crystal & symmetry & case & theory & remark & lowest principal value of the elastic dipole (positive if it expands the crystal) (charge 0) [eV] & middle principal value of the elastic dipole (positive if it expands the crystal) (charge 0) [eV] & highest principal value of the elastic dipole (positive if it expands the crystal) (charge 0) [eV] \\
\hline
MgO & Fm-3m & F on O's site next to Ga on Mg's site, in its lowest form at each charge & r²SCAN & not checked against measurements & 12.5 & 12.5 & 12.7 \\